## amorphous gallium zinc oxide with an atomic Ga:Zn ratio of 2:1, H atom (of a hydroxyl; nearest O at 0.973 and 1.97 Å; its O has Ga at 1.93 Å (which has 5 O), Ga at 2.09 Å (4 O)) at interstitial H (charge -1; as a hydroxyl; nearest metals Ga at 2.4 Å, Ga at 2.5 Å, Ga at 2.6 Å, Ga at 2.8 Å and Zn at 3.0 Å)
HSE06 on r2SCAN geometries results
remark: such values missed their lab check, which had only other elements; a learned potential made the glass; metals trap two of the electrons; includes a lasting rearrangement of the glass
C_Q (e²qQ/h) of ²H: 0.269 MHz
asymmetry parameter of the nuclear quadrupole interaction: 0.03